Simulation summary

Cd2STe (space group Pmn21), at 2 GPa by hybrid DFT (HSE06) → calculated min. direct gap 1.310 eV
GaB₃Sb₂As₂ (space group No. 8), [010] axis strained uniaxially by +2% by LAK → calculated min. direct gap 0.442 eV
AuNCO (space group No. 11), with the lattice vectors of AgNCO by r2SCAN+D3(BJ) → calculated min. direct gap 3.132 eV
Mg₃MoP₄ (space group No. 31), [100] axis strained uniaxially by -1% by DFT-PBEsol → calculated min. direct gap 0.858 eV
Ba4SSe3 (space group Pmmm) by DD-r2SCANH → calculated min. direct gap 3.601 eV
CsAg2RhCl6 (space group R-3) by DD-RSH-CAM → calculated min. direct gap 5.356 eV
8H-silicon carbide (space group No. 186), +3% uniaxial deformation along [0001], cell otherwise fixed by DD-r2SCANH → calculated min. direct gap 4.139 eV; vs lab value: unstrained SiC (3C, F-43m): smallest direct gap 6.0 eV (298 K)
SrCaSb (space group No. 139), at a pressure of 4 GPa by r2SCANh (remark: doubtful) → calculated min. direct gap 0.622 eV
SiGe (space group P3m1) by B3LYP → calculated min. direct gap 1.725 eV
MgCd₂SeSTe (space group No. 8) by RS-DDH → calculated min. direct gap 2.166 eV
CsRbLi₂Se₂ (space group No. 99) by GW (G₀W₀@HSE06) → calculated min. direct gap 4.252 eV
MgCdTe₂ (space group No. 115), (001) plane strained biaxially by +1.5% by hybrid DFT (HSE06) → calculated min. direct gap 2.226 eV